Q: What does RPBE give for the Σ41 (540)[001] symmetric tilt grain boundary in rock-salt TiN (remark: not checked against measurements; a lower structure may exist)?
A: The interfacial work of separation is 1.94 J m-2.

Q: What does HSE06 on r2SCAN geometries give for an O atom (bonded to 1 In and 3 Zn; to 2 In and 2 Zn without the defect; 3.87 Å from the defect) at an O vacancy (charge 0; the missing O was bonded to 1 In, 1 Ga and 1 Zn; nearest metals Ga at 1.4 Å, Zn at 1.8 Å, In at 2.2 Å, Zn at 3.0 Å and In at 3.5 Å) in amorphous InGaZnO4 of low density (5.24 g/cm³) (remark: such values missed their lab check; a learned potential made the glass)?
A: The ¹⁷O quadrupolar coupling constant C_Q is -2.96 MHz.

Task: estimate the ωB97M-V/SMD//B3LYP-D4 result for the aqueous Si–O cleavage reaction between NH₂OH (reacting at its O site) and SiF₃-OSi(OH)₃ (a molecular model of SiO₂) (3 additional explicit H₂O, etchant at 1 mol L⁻¹, associative reaction path) (remark: this method missed its lab check).
Answer: Gibbs free energy of the reactant complex relative to the separated reactants at 25 °C 11.8 kJ/mol, G(TS1) − G(separated reactants) for Si–O bond formation with H transfer at 25 °C 18.3 kJ/mol, Gibbs free energy at 25 °C of adduct intermediate Int1 referenced to the infinitely separated reactants -23.0 kJ/mol, ΔG_TS2 relative to the free reactants (Si-O bond forming, T = 25 °C) -0.3 kJ/mol, ΔG(IM2) relative to isolated reactants (adduct, T = 25 °C) -18.5 kJ/mol and ΔG(separated reactants → TS3, 25 °C) for Si–O cleavage coupled with 2 H transfers 19.4 kJ/mol

Q: What does rev-vdW-DF2 give for pseudomorphic Re on Au(110) (remark: the same calculation in r2SCAN+rVV10 missed its lab check on wetting; includes a change of the substrate itself; a form with a torn or sheared substrate is lower)?
A: The energy change per atom on transferring metal from its unstrained bulk to monolayer 1 (negative when it wets) is 3.07 eV, the layer-resolved formation energy per atom, ML 2, relative to unstrained bulk metal is -0.30 eV, the surface energy change Δγ at 1 ML, with the film metal referenced to its bulk is 4.08 J m-2, the binding energy per atom of the first monolayer relative to free atoms (positive = bound) is 5.01 eV and the burial energy per atom of the first monolayer, below the substrate's top layer is -0.87 eV.

Q: What does optB88-vdW//rev-vdW-DF2 give for the reaction Ti(C2H5)CpCl2* → TiCpCl2* + C2H5* on Al-terminated Al3Ti(110) (remark: the same calculation in rev-vdW-DF2 missed its lab check; a bond is so stretched that an adsorbate may be little more than its pieces; the barrier may be far too high, as the path may not begin at the reactant's lowest pose)?
A: The ETS − EIS, with the adsorbed reactant as initial state is 0.85 eV.

Task: estimate the r2SCAN result for Ruᵢ diffusion in MoP (P6̄m2, no. 187).
Answer: QTAIM charge of Ru in the ground-state configuration -0.72 e, μ(Ru) in the lowest-energy state 0.0 μB, relaxation volume in the lowest-energy state 21.1 Å^3, d_min(Ru-P) in the lowest-energy configuration 2.13 Å and d_min(Ru-Mo) in the lowest-energy configuration 2.61 Å

Task: estimate the HSE06 on r2SCAN geometries result for a Zn atom (bonded to 4 O; 3.82 Å from the defect) at an O vacancy holding one H (charge +1; as H on metal; the missing O was bonded to 2 Ga and 1 Zn; nearest metals Ga at 1.8 Å, Zn at 1.9 Å, Zn at 2.5 Å, Ga at 3.2 Å and Zn at 3.6 Å) in amorphous Ga-Zn oxide (Ga:Zn = 1:2) (remark: such values missed their lab check; a learned potential made the glass; includes a lasting rearrangement of the glass).
Answer: ⁶⁷Zn NMR quadrupolar coupling parameter C_Q -12.5 MHz

Q: What does HISS give for Mn on Ge's site in diamond-cubic Ge (Fd-3m) (net spin 3 μB at charge 0 and 4 μB at charge -1) (remark: may be a broken-symmetry spin state; such values missed their lab check)?
A: The ΔE_rel at q = 0, initial geometry q = -1 is 0.05 eV, the Huang–Rhys factor S for relaxation in charge state 0 from the geometry of charge state -1 is 5.2, the 1D effective phonon energy ħΩ, charge 0, 0/-1 CCD is 9 meV, the ΔE_rel at q = -1, initial geometry q = 0 is 0.07 eV, the Huang–Rhys factor S for relaxation in charge state -1 from the geometry of charge state 0 is 5.2 and the 1D effective phonon energy ħΩ, charge -1, 0/-1 CCD is 13 meV.

Q: What does LAK + defect scattering theory give for Cu_Ta in TaSi₂ (P6₂22, no. 180) (remark: not checked against measurements)?
A: The direction-averaged residual resistivity per atomic percent in the dilute limit is 69.6 μΩ cm per at.%.

Q: What does PBEsol give for anatase TiO2 with 2 Sc for Ti and 2 Cl for O in 8 formula units (lowest arrangement found, stress-free, space group P1, the ideal anatase cell's axes a ≤ b) (remark: the same calculation in PBEsol on the r2SCAN+rVV10 structure missed its lab check)?
A: The optical dielectric constant ε_opt (E ∥ a) is 5.05, the high-frequency dielectric constant along b is 5.06 and the optical-frequency dielectric constant for E ∥ c is 3.78.

Q: What does r2SCAN give for wurtzite AlN doped with 16.7% Lu on the cation sites (zero pressure, one Al₄₀Lu₈N₄₈ SQS, single-domain state) (remark: not checked against measurements)?
A: The piezoelectric tensor element e33 is 1.79 C/m2, the piezoelectric tensor element e31 is -0.67 C/m2, the piezoelectric tensor element e15 is -0.30 C/m2 and the e31,eff of a substrate-clamped thin film is -1.41 C/m2.

Q: What does r2SCAN+rVV10 give for a shorted capacitor of tetragonal (P4mm) PbTiO3 (001) between TiN(001) electrodes (17 cation planes thick, ending in PbO, rock-salt TiN strained to fit the film, abrupt single-domain model) (remark: not checked against measurements; the electrode is strained by up to 8.1%; carriers spilled into the film in r2SCAN+rVV10, so barriers and fields reflect a pinned band edge, not the interface)?
A: The P⊥(mid-film)/P⊥(bulk) is 100 %.

Task: estimate the scalar-relativistic MP2 result for an isolated Ar⁰–Y⁰ atom pair (ΔE = E_pair − ΣE_atom, lowest electronic state identified) (remark: not checked against measurements).
Answer: pair interaction energy at an interatomic distance of 2.4 Å 1.082 eV, pair interaction energy at an interatomic distance of 2.6 Å 0.617 eV, pair interaction energy at an interatomic distance of 2.8 Å 0.385 eV, pair interaction energy at an interatomic distance of 3 Å 0.255 eV, pair interaction energy at an interatomic distance of 3.25 Å 0.156 eV and pair interaction energy at an interatomic distance of 3.5 Å 0.093 eV

Task: estimate the RPBE + transition-state theory with r2SCAN vibrations result for Al on Zr's site paired with one Zr vacancy in ZrAl (Cmcm) (remark: the same calculation in r2SCAN missed its lab check on diffusion in compounds; its lowest form is Al vacancy plus 2 × Al on Zr's site; a lower path may exist).
Answer: base-10 logarithm of the b-axis defect diffusivity in cm²/s at 300 °C -18.6

Q: What does r2SCAN+rVV10 give for the reaction MoCl5 → MoCl4* + Cl* at a full inhibitor layer of hexafluoroacetylacetone (enol) (bound by Hhfac + OH* → C5HO2F6* + H2O; 2.7 per nm²) on amorphous Al₂O₃ surface with an OH density of 7.2 nm⁻² (slab cell with a surface area of 1.11 nm²) (remark: an unconfirmed saddle; one patch of a glass that a learned potential made; the slab has a lower form)?
A: The length of the reacting Mo–O bond in the transition-state structure is 2.06 Å, the length of the reacting Cl–Al bond in the transition-state structure is 2.26 Å, the length of the reacting Mo–Cl bond in the transition-state structure is 2.53 Å and the length of the reacting O–Al bond in the transition-state structure is 2.35 Å.

Task: estimate the r2SCAN result for an O vacancy with 2 N in place of 2 O beside it near the interface of amorphous HfO₂ on amorphous InGa₃Zn₂O₈ (0.2 Å into the a-HfO₂ from interface 1) (remark: one site in one model; includes a wider rearrangement of the stack; a lower structure may be missing; the defect moves or rebonds away from this site; not checked against measurements).
Answer: passivation reaction energy, atom exchange with N₂ and O₂ molecules, negative for an exothermic reaction, with the Fermi level at mid-gap of amorphous InGa₃Zn₂O₈ 7.45 eV